First-principles data

Formula; Symmetry; Method; Calculated band gap [eV]
SrCeGe2O7; C2; HSE06; 4.09
rhombohedral K4Pa3ZrTe8; R-3m; r2SCAN+rVV10; 0.00